DFT results

r²SCAN gives neutral Np_Al in NpAl3 (space group Pm-3m) (32-atom cell) (remark: doubtful: the moment doesn't fit the electron count, so bands are partly filled on this k-mesh) a theoretical gap between filled and empty levels of 0.000 eV.
HSE predicts that Bi substituting for Pt in 1T-PtS2 (space group P-3m1) (1 in 9) has a theoretical gap between filled and empty levels of 0.590 eV, a net spin moment of the cell of 1 μB and a largest spin moment on one atom of 0.109 μB.
HSE gives Cd_Ga (next to 1 As and 3 Sb) in In4Ga2As3Sb3 (space group P1) (1 in 6) a theoretical gap between filled and empty levels of 0.000 eV.
GGA-PBEsol predicts that Ir_Si in α-quartz SiO2 (space group P3221) (1 in 9) has a theoretical gap between filled and empty levels of 0.475 eV.
HSE predicts that neutral Va_P (site 1 of 2) in In6NP2As3 (space group P1) (24-atom cell) has a theoretical gap between filled and empty levels of 0.000 eV.
r²SCAN predicts that Te substituting for Cl in Cs2MgMnCl6 (space group I4/mmm) (1 in 18) has a theoretical gap between filled and empty levels of 0.000 eV.
evGW0@r2SCAN predicts that Ti_In in InAl4P2As3 (space group I-4m2) (1 in 5) has a theoretical gap between filled and empty levels of 0.553 eV.
GGA-PBEsol gives P_O (next to 1 Te) in Bi6TeO12 (space group R-3) (1 in 24) a theoretical gap between filled and empty levels of 0.293 eV.
HSE gives Br_O (site 4 of 4) in TiVO4 (space group P21/m) (1 in 16) a theoretical gap between filled and empty levels of 2.146 eV, a net spin moment of the cell of 5 μB and a largest spin moment on one atom of 1.544 μB.
DFT-LDA predicts that Sb_Te (site 2 of 4) in Cd5ZnSe2Te4 (space group P3m1) (1 in 16) (remark: doubtful: the moment doesn't fit the electron count, so bands are partly filled on this k-mesh) has a theoretical gap between filled and empty levels of 0.000 eV.
r²SCAN predicts that As substituting for S (site 1 of 6) in Hf2S3Se (space group P3m1) (16.7% As) has a theoretical gap between filled and empty levels of 0.000 eV.
HSE gives Ag2CdSnSe4 (space group Pm) a theoretical gap between filled and empty levels of 0.031 eV.
r²SCAN gives Na substituting for K in CsKMgPb (space group Ama2) (1 in 8) a theoretical gap between filled and empty levels of 0.197 eV.
r²SCAN predicts that H_O (3-fold site) in Mg3V2O8 (space group R-3m) (1 in 32) has a theoretical gap between filled and empty levels of 1.032 eV.
HSE gives RbCrI3 (space group P-1) (remark: doubtful) a theoretical gap between filled and empty levels of 1.089 eV.
HSE gives a neutral O interstitial in Ti6Ga2O (space group Fm-3m) (36-atom cell) a theoretical gap between filled and empty levels of 0.000 eV.
HSE predicts that neutral Va_Ge in Gd2Ge2O7 (space group C2/m) (33-atom cell) has a theoretical gap between filled and empty levels of 2.727 eV, a net spin moment of the cell of 46 μB and a largest spin moment on one atom of 6.919 μB.
r2SCANh gives O_F (4-fold site) in Na2ScAgF6 (space group R3) (1 in 24) a theoretical gap between filled and empty levels of 1.858 eV, a net spin moment of the cell of 1 μB and a largest spin moment on one atom of 0.505 μB.
HSE gives a neutral Cu interstitial in Ba2TiSnO6 (space group Amm2) (30-atom cell) a theoretical gap between filled and empty levels of 0.000 eV.
rVV10 gives Bi_Sn (next to 3 S and 3 Se) in Sn3PtS4Se4 (space group Pm) (1 in 6) a theoretical gap between filled and empty levels of 0.000 eV.
BEEF-vdW predicts that a neutral Cd vacancy (site 2 of 3) in MgCd5Te6 (space group P-4m2) (24-atom cell) has a theoretical gap between filled and empty levels of 0.000 eV.
r2SCAN50 predicts that a neutral Sc-on-Zn antisite (site 1 of 2) in ScZn2BiO6 (space group R3) (40-atom cell) has a theoretical gap between filled and empty levels of 3.805 eV, a net spin moment of the cell of 1 μB and a largest spin moment on one atom of 0.211 μB.
HSE predicts that Br_I in Ba2AgO6I (space group R-3) (1 in 4) has a theoretical gap between filled and empty levels of 1.400 eV.
PBE0 predicts that a neutral Cd vacancy (site 1 of 2) in MgCd2Zn5O8 (space group Pm) (32-atom cell) has a theoretical gap between filled and empty levels of 1.452 eV, a net spin moment of the cell of 2 μB and a largest spin moment on one atom of 0.620 μB.
r²SCAN gives Fe_Mn in TiMnRhSn (space group F-43m) (1 in 8) (remark: doubtful: the moment doesn't fit the electron count, so bands are partly filled on this k-mesh) a theoretical gap between filled and empty levels of 0.000 eV.
BEEF-vdW predicts that Te_Sb (next to 2 Ga and 2 In) in InGaAsSb (space group Cm) (11.1% Te) has a theoretical gap between filled and empty levels of 0.000 eV.
rVV10 gives Si_In (site 2 of 5) in In5GaSe6 (space group P3m1) (1 in 20) a theoretical gap between filled and empty levels of 0.000 eV.
optB88-vdW gives Cd4HgSTe4 (space group R3m) a theoretical gap between filled and empty levels of 0.000 eV.
r²SCAN predicts that neutral Va_Sn (site 2 of 2) in Au4Hf2ZrSn4 (space group I-42m) (33-atom cell) has a theoretical gap between filled and empty levels of 0.021 eV.
HSE gives Zn_Cd (site 2 of 2) in Cd2AlBiO6 (space group R3) (1 in 8) a theoretical gap between filled and empty levels of 2.370 eV.
rVV10 gives Mn substituting for Sc in ScInTe3 (space group Cc) (1 in 6) a theoretical gap between filled and empty levels of 0.000 eV.
r²SCAN gives neutral Bi_Ga in ZnGaBi (space group F-43m) (24-atom cell) a theoretical gap between filled and empty levels of 0.000 eV.